First-principles data

HSE06 predicts that Zn2Ag2SrBa [#164] (remark: doubtful: it includes the strain energy of another functional's geometry) has a formation energy of -0.23 eV per atom.
HSE06 gives AuNb [#67] a DOS within ~0.4 eV of E_F of 0.517 states/eV per atom.
rVV10 predicts that an ultrathin sheet of In2Te5 [#12] (3 monolayers) has a conduction band minimum below the vacuum level of 4.37 eV.
optPBE-vdW predicts that ZnAl14Ga9Sr6 [#21] has a DOS within ~0.4 eV of E_F of 0.260 states/eV per atom.
mBJ gives Ca2Al2SiGeO8F2 [C2] a harmonic mean of the directional hole effective masses of 2.843 m0.
AM05 predicts that In4HgAs4Se (11-20) [#160] (8.6 Å thick layer) (remark: doubtful: it includes the strain energy of another functional's geometry) has an E_surf of 0.43 J m⁻².
N12 predicts that Pb incorporated on the Sb sublattice (PbSb) (4-fold site) in InRh4Ca2Sb3 [#21] (1 out of 9) (remark: doubtful: it includes the strain energy of another functional's geometry) has an energy of substitution of 1.15 eV.
LDA gives TaHf2Te6 [#12] a DOS within ~0.4 eV of E_F of 0.466 states/eV per atom.